First-principles data

HISS gives the neutral As_Sb defect (site 4 of 4) in In5AlAs2Sb4 (No. 1) (36-atom supercell) a theoretical widest gap near the Fermi level of 0.474 eV and a theoretical gap between filled and empty levels of 0.474 eV. MACE-MPA-0 (machine-learned potential) predicts that BeHgZn3Te5 (No. 44) (remark: without LO-TO splitting) has a top optical phonon of 464 cm-1. PBEsol predicts that the (100) surface plane of TaRhCoZn (No. 119) (film thickness 4.0 Å) has a density of states within about 0.2 eV of the Fermi level of 0.813 states/eV per atom. PBEsol+U predicts that F substituting for O (site 2 of 4) in WTi2IrO8 (Cmm2) (12.5% F) has a density of states within about 0.4 eV of the Fermi level of 0.351 states/eV per atom. PBEsol predicts that the Mg_Ag defect in FrAg2CuSe2 (No. 12) (1 in every 8 substituted) (remark: doubtful) has a net spin moment of the cell of 0.303 μB and a largest spin moment on one atom of 0.026 μB. HSE06 predicts that the (110) surface plane of Pb2SSe (No. 141) (film thickness 8.5 Å) has an ionization energy of 4.97 eV. MACE-MPA-0 (machine-learned potential) predicts that NbMoCr2C2 (No. 99) has a shear modulus (Hill average) of 133.7 GPa, a Young's modulus (Hill average) of 350.0 GPa, an elastic constant C11 of 482.8 GPa, an elastic constant C12 of 286.8 GPa, an elastic constant C13 of 177.5 GPa and an elastic constant C33 of 505.7 GPa. HISS predicts that the (110) surface plane of Pb3SnSe4 (No. 123) (film thickness 12.1 Å) has a theoretical smallest direct gap of 1.466 eV. vdW-DF2 predicts that BaAgCrTe3 (No. 11) has a net moment of 0.50 μB/atom. PBEsol predicts that K3NbO2Se2 (Fmm2) has a mean electronic relative permittivity of 3.223 and a long-wavelength refractive index (mean over directions) of 1.795. r2SCAN+D3(BJ)-ATM predicts that a neutral As-on-Sb antisite (next to 4 Ga) in Ga3AlAs2Sb2 (Pm) (32-atom cell, from the pure elements) has a defect formation energy of -0.53 eV. PBEsol gives the (010) surface of RhPt2Ge4 (C2/m) (6.7 Å film) a work function of 4.51 eV. rev-vdW-DF2 predicts that La4SnPb3O4 (No. 107) has an energy of formation of -2.29 eV/atom. r2SCAN predicts that the (101) surface of Pd2Al (I4/mmm) (14.1 Å film) has a surface energy of 1.80 J/m2. optPBE-vdW gives the (100) surface plane of Ir3Ni (No. 139) (film thickness 9.4 Å) (remark: doubtful: it includes the strain energy of another functional's geometry) a surface energy of 2.82 J/m2. vdW-DF2 gives a neutral Pt vacancy (next to 12 Pt) in Pt4Ag (R-3m) (35-atom cell, Ag-rich) (remark: doubtful: it includes the strain energy of another functional's geometry) a defect formation energy of -0.92 eV. MACE-MPA-0 (machine-learned potential) gives IrGaGe2 (No. 63) a bulk modulus of 125 GPa. PBEsol predicts that the (100) surface plane of Hf2Mo3Ge4 (No. 14) (film thickness 12.8 Å) has a surface energy of 1.81 J/m2. PBEsol gives the Si_As defect in MgPd7As2Te2 (No. 139) (1 in every 4 substituted) a density of states within about 0.4 eV of the Fermi level of 0.414 states/eV per atom. PBEsol predicts that the neutral Ti_Cr defect (next to 3 C and 3 N) in Ti4Cr2C3N3 (No. 156) (48-atom supercell) has a density of states within about 0.4 eV of the Fermi level of 0.366 states/eV per atom, a spin polarisation near the Fermi level of 16.65 %, a net spin moment of the cell of 13.95 μB and a largest spin moment on one atom of 2.005 μB. CHGNet 0.3.0 (machine-learned potential) gives VHfTaO6 (P42nm) a shear modulus (Hill average) of 60.13 GPa, a Young's modulus (Hill average) of 163.6 GPa, an elastic constant C11 of 226.5 GPa, an elastic constant C12 of 172.1 GPa, an elastic constant C13 of 158.8 GPa and an elastic constant C33 of 350.0 GPa. LDA predicts that the Ni_Mn defect in Cu2InMnSe4 (No. 121) (1 in every 4 substituted) (remark: doubtful: it includes the strain energy of another functional's geometry) has a substitution energy of 0.47 eV. r2SCAN gives a thin (001)-oriented layer of Au2Ag3Zn6 (≈10-Å-thick layer with the outermost Au substituted by Hg, indices in the ordered crystal's lattice basis) a work function of 4.43 eV. HISS predicts that the (110) surface plane of Zr3PtN (No. 63) (film thickness 12.8 Å) has a work function of 3.21 eV. r2SCAN predicts that the In_Ga defect in Ti4NiGaN2 (No. 187) (1 in every 4 substituted) has a substitution energy of 0.68 eV. r2SCAN gives the (110) surface plane of CaMgYZn (No. 216) (film thickness 10.4 Å) a mean distance to the nearest neighbour of 3.066 Å, a distance between the film's outermost nuclei of 8.319 Å and a shortest distance between two atoms of 2.960 Å. PBEsol predicts that the (010) surface of CsMgInAs2 (C2/m) (8.8 Å film) has an ionization energy of 3.74 eV. SevenNet-0 (machine-learned potential) gives PdNi5 (No. 189) a shear modulus (Hill average) of 67.42 GPa, a Young's modulus (Hill average) of 182.5 GPa, an elastic constant C11 of 292.2 GPa, an elastic constant C12 of 172.7 GPa, an elastic constant C13 of 143.8 GPa and an elastic constant C33 of 366.2 GPa. HSE06 predicts that the (001) surface of Hf2RuAu6 (C2/m) (6.2 Å film) has a work function of 4.67 eV. r2SCAN+D3(BJ)-ATM gives the (110) surface plane of CsCl-type CaPd (No. 221) (film thickness 12.3 Å) a surface energy of 0.95 J/m2. HSE06 gives the Nb_Mo defect in MoP2 (No. 36) (1 in every 12 substituted) a density of states within about 0.4 eV of the Fermi level of 0.134 states/eV per atom. r2SCAN gives NaMgSb (No. 129) an energy of formation of -0.65 eV/atom.